Simulation summary

r²SCAN predicts that an Al-on-In substitution in Sc2InN3 in No. 47 (1/4 substitution) has a cell length a of 3.188 Å, a b-axis length of 4.521 Å, a length of lattice vector c of 9.537 Å, an average bond length at the dopant site (6 nearest neighbors) of 2.140 Å and a change in average atomic volume of -3.043 %.

MS-PBEl gives the NiBi (100) surface in No. 63 (slab thickness = 7.4 Å) (remark: doubtful: it includes the strain energy of another functional's geometry) a surface energy γ of 0.87 J m-2.

HSE06 predicts that a Se-on-N substitution in Ba3NF3 in No. 11 (1/4 substitution) has a cell length a of 7.713 Å, a b-axis length of 4.178 Å, a length of lattice vector c of 10.68 Å, an average bond length at the dopant site (6 nearest neighbors) of 3.113 Å and a change in average atomic volume of 5.002 %.

PBEsol gives a Si-on-Ga substitution (next to 4 Co and 4 Fe) in FeCo3Ga4 in No. 123 (1/16 substitution) a cell length a of 2.837 Å, a length of lattice vector c of 11.32 Å, an average bond length at the dopant site (8 nearest neighbors) of 2.404 Å and a change in average atomic volume of -0.718 %.

r²SCAN predicts that the TiRu3P2 (010) surface in No. 26 (slab thickness = 20.4 Å) has a mean nearest-neighbour (NN) spacing of 2.333 Å, an extent of the slab's atomic coordinates along the surface normal of 18.81 Å and a minimum interatomic distance of 2.214 Å.

TM gives Sc3Pd2Cu in No. 123 a near-Fermi-level density of states (DOS, window half-width ≈ 0.2 eV) of 0.669 states/eV per atom.

r²SCAN predicts that CaPdPtGe2 in P4/nmm has a cell length a of 4.350 Å, a length of lattice vector c of 9.944 Å, a ρ_calc of 8.594 g/cc, a mean nearest-neighbour (NN) spacing of 2.642 Å and a minimum interatomic distance of 2.455 Å.

PBEsol predicts that Sn2SO3 in No. 166 has a formation energy of -1.29 eV/atom.